DFT results

crystal, space group, system, functional, remark, result
amorphous In-Ga-Zn-O (In:Ga:Zn = 3:1:2), -, "O atom (bonded to 2 In and 2 Zn; 3.30 Å from the defect) at an O vacancy (charge 0; the missing O was bonded to 1 In, 1 Ga and 2 Zn; nearest metals In at 1.4 Å, Zn at 1.8 Å, Zn at 2.6 Å, Ga at 3.0 Å and Ga at 3.6 Å)", LAK on r2SCAN geometries, such values missed their lab check; a learned potential made the glass, ¹⁷O QCC (C_Q) -1.85 MHz
clean Co(0001) surface, -, "surface Co atom (bonded to 9 Co, and to S of the adsorbate; 0.1 Å above the adsorbate-free surface's top heavy atom; one of 2 alike) beside reacted MeSH (split into CH3S (on Co) and H (on Co)), areal coverage of 1.19 per square nanometer", r2SCAN on r2SCAN+rVV10 geometries, other products may be lower, Bader atomic charge q(Co) in the electronic ground state 0.08 e; Bader charge of Co with the core hole (hole charge included) -0.03 e; local spin moment ms(Co) in the ground state 1.73 Bohr magnetons; spin moment on the cobalt atom in the core-hole final state 0.46 Bohr magnetons
α-cristobalite SiO2 (101) with silanol number αOH = 4.9 nm⁻² (single silanols), -, "C atom (in C4H12NO3Si; bonded to 3 H and Si) of the adsorbed product of the step O-SiMe2(NMe2)* + O3 → O-SiMe(NMe2)(CH2-OOOH)* (earlier: SiMe2(NMe2)2 binds at O-H and loses NMe2 as HNMe2), areal coverage of 0.61 per square nanometer", HSE06 ΔSCF on r2SCAN+rVV10 geometries, "its lab check passed, but had no case like this; the product may have lower forms", BE(C 1s) relative to E_vac of the surface prior to adsorption (single-line experimental calibration) 290.16 eV
bare TiN(100), -, "ordered monolayer of the carboxylic acid C13H26O2 (R-COOH → RCOO* + ½ H2, R = dodecyl)", r2SCAN+rVV10 on rev-vdW-DF2 geometries, this kind of calculation missed its lab check, "packing density with the lowest energy per molecule among 3.2, 3.74 and 4.48 4.48 molecules/nm²"
two-atom system of uncharged Se and W in free space, -, "lowest potential curve found, separated-atom asymptote set to zero", scalar-relativistic r2SCAN, "not checked against measurements; lacks spin-orbit coupling, which matters here", interatomic potential energy U(r) at r = 1.6 Å 9.363 eV; interatomic potential energy U(r) at r = 1.8 Å 0.304 eV; interatomic potential energy U(r) at r = 2 Å -2.972 eV; interatomic potential energy U(r) at r = 2.2 Å -3.992 eV
atomic H adsorbed on β-Si3N4(0001) with 6.0 Si-H and 6.0 NH per nm², -, surface concentration 0.67E14 cm-2, HSE06-D3//r2SCAN+rVV10, not checked against measurements, adsorption energy E_ads (negative = exothermic) -0.05 eV; adsorption energy referenced to half a gas-phase H2 molecule 2.21 eV
gas-phase dissociative electron attachment e⁻ + Ru(acac)(CO) → Ru(acac)⁻ + CO, -, acac: acetylacetonato, PBE0-D3(BJ)//ωB97X-D3(BJ), not checked against measurements, thermochemical reaction threshold ΔE(0 K) 1.97 eV
Mo(PF3)3* dissociation into Mo(PF3)2* and PF3* on Mo(110), -, -, RPBE//rev-vdW-DF2, the saddle is mainly another motion than the bond's breaking, barrier height from the adsorbed reactant to the transition state 0.15 eV
low-density non-crystalline InGaZnO4 (mass density 4.75 g/cm³), -, "O atom (neighbours Zn at 2.05 Å (which has 4 O), In at 2.17 Å (5 O), In at 2.19 Å (3 O), In at 2.30 Å (6 O); 2.94 Å from the defect) at an O vacancy (charge 0; the missing O was bonded to 2 In and 1 Zn; nearest metals In at 1.8 Å, Zn at 2.2 Å, In at 2.5 Å, Ga at 3.3 Å and In at 3.6 Å)", DFT-r2SCAN, such values missed their lab check; a learned potential made the glass; includes a lasting rearrangement of the glass, ¹⁷O QCC (C_Q) -2.64 MHz; electric field gradient asymmetry parameter 0.44
a-InZnO (In:Zn = 1:5), -, "Zn atom (bonded to 4 O; to 5 O without the defect; 3.83 Å from the defect) at an O vacancy holding one H (charge +1; as H on metal; the missing O was bonded to 1 In and 4 Zn; nearest metals Zn at 1.8 Å, Zn at 2.2 Å, In at 2.2 Å, Zn at 2.6 Å and Zn at 2.7 Å)", HSE06 on r2SCAN geometries, such values missed their lab check; a learned potential made the glass, nuclear quadrupole coupling constant C_Q of ⁶⁷Zn -19.2 MHz
CaSi2, R-3m, "off-center O on Si's site, the 6c Si site whose nearest neighbor is Si at 2.43 Å", RPBE, not checked against measurements, "E_f − E_f,min for O sites, Ca-rich limit bounded by zero native defect formation energy 1.86 eV; E_f − E_f,min for O sites, Si-rich limit bounded by zero native defect formation energy 2.99 eV; formation energy above that of the most favorable O site, for chemical potentials at the middle of their allowed range 2.43 eV"
gaseous Mo(O)HCl, -, name: chlorohydridooxomolybdenum, ωB97M-V//ωB97X-D3(BJ), -, Mo 4d character of the added electron's orbital in the geometry-optimised anion 71 %; Mo 5s character of the added electron's orbital in the geometry-optimised anion 24 %; RMS radius of the excess-electron orbital in the relaxed anion 1.6 angstrom